Compound & System & Theory & Remark & Result \\
\hline
Si(100)-(2×1), with one H on each dimer atom & etch step (*Si)2(*SiH)Si(OH) + H2O(g) + NH3(g) → (*Si)(*SiH)Si(OH)2 + *SiH + NH3(g) (H2O breaking the Si-Si back bond, with NH3 as the proton's relay), 1.18 nm² cell & HSE06-D3(BJ)//r²SCAN+rVV10 & r2SCAN+rVV10 missed its lab check on barriers; a higher saddle may lie on the way; the saddle covers only a later part of the step; the saddle covers only part of the step & reverse barrier (from the adsorbed products) 1.34 eV \\
bare TiO2 anatase (001) & etch step CF4(g) → CF3 (on 1 O and 1 Ti) + F (on 1 Ti) (CF4 breaking its C-F bond), 1.28 nm² cell & RPBE//r²SCAN+rVV10 & not checked against measurements; a higher saddle may lie on the way; the saddle covers only a later part of the step; the saddle covers only part of the step & reverse barrier 3.68 eV \\
Ru(0001), with a quarter layer of O in hcp hollows (2×2) & reaction SiH3(NiPr2) → SiH3* + NiPr2* (dissociative adsorption), 1.01 nm² cell & r²SCAN+rVV10 & this method missed its lab check on barriers; a barrierless path may exist; other bonds change too & reverse barrier 0.12 eV \\
As DB with one Al, one Ga and one In back bond near the Al2O3/As-terminated In0.5Ga0.5As(001) interface & 1.0 Å into the In0.5Ga0.5As from interface 2, the lower As-terminated (001) face of In0.5Ga0.5As against Al2O3, total charge 0, reaction: As• + H2 → As-H + H & DFT (r2SCAN) & one path at one site in one model; the released atom ends up bonded, not free; the end is hardly a minimum; not checked against measurements & reverse barrier 0.02 eV; reaction energy (final less initial state) 0.75 eV \\
Ge dangling bond back-bonded to three Si atoms near the SiO2/relaxed Si0.75Ge0.25(001) interface & 0.5 Å into the Si0.75Ge0.25 from interface 2, total charge 0, reaction: Ge• + H2 → Ge-H + H & DFT (r2SCAN) & one path at one site in one model; the end was held apart, and is no minimum; a doubtful saddle; no saddle lies above both ends; the same calculation in HSE06 missed its lab check & reverse barrier 0.00 eV \\
a Ga dangling bond (backed by three N) near the interface of Si3N4 on GaN(1-100) & 0.7 Å into the GaN from interface 1, total charge 0, reaction: Ga• + H2 → Ga-H + H & hybrid DFT (HSE06) & one path at one site in one model; the end was held apart, and is no minimum; a doubtful saddle; no saddle lies above both ends; not checked against measurements & reverse barrier 0.00 eV \\
Ge(100)-(2×1):Cl with one Cl on each dimer atom & etch step (*Ge)2GeCl2 + Cl(g) → (*Ge)GeCl3 + *Ge• (Cl• breaking the Ge-Ge back bond; once the site has reacted with 1 Cl2), 1.28 nm² cell & rev-vdW-DF2//r²SCAN+rVV10 & r2SCAN+rVV10 missed its lab check on barriers; includes the strain of a crowded layer; its electronic state is in doubt; semilocal DFT tends to lower or remove radicals' barriers; the path was followed in a higher electronic state & reverse barrier 1.84 eV \\
α-cristobalite SiO2(101) with 4.9 single silanols per nm² & reaction O-SiH(NMe2)2* + H2O → O-SiH(NMe2)(OH)* + HNMe2 (co-reactant's ligand exchange; following O-H* + SiH(NMe2)3 → O-SiH(NMe2)2* + HNMe2; the grafted Si is bonded to one O of the surface), 1.63 nm² cell & ωB97M-V//r²SCAN+rVV10 & r2SCAN+rVV10 missed its lab check on barriers; a higher saddle may lie on the way; other bonds change too; the by-product is still bonded & reverse barrier (from the adsorbed products) 0.56 eV \\
regular Zn-O bond near the a-HfO2/a-InGaZn4O7 interface & 0.2 Å into the amorphous HfO2 from interface 1, total charge 0, reaction: Zn-O + H2 → Zn-H + H-O & HISS & one path at one site in one model; an end point may not be fully relaxed; not checked against measurements & reverse barrier 1.05 eV \\
Si3≡Si• dangling bond near the HfSiO4/Si(001) interface & 0.6 Å into the Si from interface 1, the upper (001) face of Si against HfSiO4, total charge 0, reaction: Si• + H2O → Si-OH + H & RPBE & one path at one site in one model; the released atom ends up bonded, not free; an end point may not be fully relaxed; more than one step, with one saddle converged; the path dips below its end; the products have a lower arrangement; not checked against measurements & reverse barrier 0.42 eV \\
oxygen vacancy (V_O) close to the interface of ZnO(11-20) with amorphous Al2O3 & 3.8 Å into the ZnO from interface 1, total charge +1, reaction: H in the O vacancy → the vacancy + H on a nearby anion & DFT (r2SCAN) & one path at one site in one model; the products have a lower arrangement; not checked against measurements & reverse barrier 1.21 eV; reaction energy (final less initial state) 0.74 eV \\
H-covered 4H-SiC(000-1) & reaction H* + H* → H2(g) (recombinative desorption) at two neighbouring top atoms (C-H and C-H), 0.98 nm² cell & rev-vdW-DF2//r²SCAN+rVV10 & r2SCAN+rVV10 missed its lab check on barriers; a spin crossing wasn't calculated; its electronic state is in doubt & reverse barrier (from the adsorbed products) 0.16 eV \\
pristine monoclinic HfO2(-111) & ligand transfer O* + SOCl2 → O-SOCl* + Cl*, which hands Cl to a top Hf atom (originally bonded to 6 O), 1.31 nm² cell & ωB97M-V//r²SCAN+rVV10 & not checked against measurements; a higher saddle may lie on the way; the ligand ends on another atom; the saddle covers only a later part of the step; the saddle covers only part of the step & reverse barrier 2.33 eV \\
near-interface N dangling bond with mixed back bonds (two Ga, one Al) for SiO2 on polar-oriented Al0.25Ga0.75N & 0.8 Å into the Al0.25Ga0.75N from interface 2, the N face, (000-1), of Al0.25Ga0.75N against SiO2, total charge 0, reaction: N• + H2 → N-H + H & hybrid DFT (HSE06) & one path at one site in one model; not checked against measurements & reverse barrier 0.76 eV \\
bare amorphous InGaZnO4 & etch step *GaF2 + HF(g) → *GaF2-F + H (on 1 O) (HF splitting its H-F bond; once the site has reacted with 2 HF), 1.16 nm² cell & HSE06-D3(BJ)//r²SCAN+rVV10 & not checked against measurements; a lower path may exist; a surface atom is also pulled from its site; one patch of a glass that a learned potential made; other bonds change too; the product isn't quite the equation's & reverse barrier 0.64 eV \\
Si dangling bond backed by two C and one N near the nitrided SiO2/4H-SiC(11-20) interface & 0.6 Å into the 4H-SiC from interface 2, total charge 0, reaction: Si• + H2 → Si-H + H & hybrid DFT (HSE06) & one path at one site in one model; the end was held apart, and is no minimum; a doubtful saddle; no saddle lies above both ends; this method missed its lab check & reverse barrier 0.00 eV \\
regular O atom near the a-HfO2/a-InGa3Zn2O8 interface & 2.0 Å into the amorphous HfO2 from interface 1, total charge +1, reaction: O-H → H on another O, sought towards the channel's middle & hybrid DFT (HSE06) & one path at one site in one model; the products have a lower arrangement; not checked against measurements & reverse barrier 0.92 eV \\
clean GaAs(001)-c(4×4)β & reaction Si2H6(g) → SiH3* + SiH3* (dissociative adsorption) at the two atoms of one dimer (bare As and bare As), the dimer is the middle one of its block, 1.28 nm² cell & rev-vdW-DF2//r²SCAN+rVV10 & r2SCAN+rVV10 missed its lab check on barriers; other bonds change too & reverse barrier 0.83 eV \\
dimerized Si0.5Ge0.5(100)-(2×1) with all dimer atoms singly capped by hydrogen & etch step (*Si)Si(OH)3 + H2O(g) → *SiH + Si(OH)4(g) (H2O breaking the last Si-Si back bond; once the site has reacted with 2 H2O), at the Si that starts bonded to O at 1.63, O at 1.64, O at 1.65 and Si at 2.36 Å, whose 2.36 Å bond breaks, 1.22 nm² cell & rev-vdW-DF2//r²SCAN+rVV10 & r2SCAN+rVV10 missed its lab check on barriers; may include the relief of strain in an etched pit; one random arrangement of the alloy & reverse barrier (from the adsorbed products) 2.37 eV \\
oxygen vacancy near the a-HfO2/a-SiO2 interface & 2.0 Å into the amorphous HfO2 from interface 1, total charge 0, reaction: among the atoms of the O vacancy + H2, a step that breaks Hf-H, Hf-O, Hf-H, Hf-O, Hf-O and Hf-H and forms Hf-O, Hf-H, Hf-O, Hf-O, Hf-O, Hf-O, Hf-H, Hf-H and O-Si & DFT (r2SCAN) & one path at one site in one model; a more direct path may be much lower; may include a change elsewhere in the stack; a doubtful saddle; no saddle lies above both ends; not checked against measurements & reverse barrier 1.16 eV \\
normally bonded Si-Si pair near the interface between SiO2 and the (001) face of Si0.5Ge0.5 constrained to the Si in-plane lattice parameter & 1.6 Å into the Si0.5Ge0.5 from interface 1, total charge 0, reaction: Si-Si + H2 → Si-H + H-Si & hybrid DFT (HSE06) & one path at one site in one model; not checked against measurements & reverse barrier 1.65 eV \\
beta-Si3N4 (0001) surface, 6.0 NH2/nm² + 6.0 NH/nm² & reaction N-H* + Si2Cl6 → N-Si(SiCl3)Cl2* + HCl (first ligand exchange; SiCl3 = trichlorosilyl), 1.50 nm² cell & rev-vdW-DF2//r²SCAN+rVV10 & r2SCAN+rVV10 missed its lab check on barriers; other bonds change too & reverse barrier (from the adsorbed products) 1.09 eV; overall barrier (largest rise from any state to a later one, desorption included) 0.85 eV \\
dangling bond of N3≡Ga• type near the SiO2 interface with both polar faces of GaN & 0.7 Å into the GaN from interface 1, the Ga face, (0001), of GaN against SiO2, total charge 0, reaction: Ga• + H2 → Ga-H + H & r²SCAN+rVV10 & one path at one site in one model; the released atom ends up bonded, not free; not checked against measurements & reverse barrier 0.62 eV \\
adsorbate-free MgO(100) & etch step COF2(g) → COF (on 1 Mg and 1 O) + F (on 2 Mg) (COF2 breaking its C-F bond), 1.41 nm² cell & HSE06-D3(BJ)//r²SCAN+rVV10 & not checked against measurements; a lower path may exist; the path starts from an adduct; the product is barely a minimum; the saddle covers only a later part of the step; the saddle covers only part of the step; the saddle may be that of another motion & reverse barrier 0.01 eV \\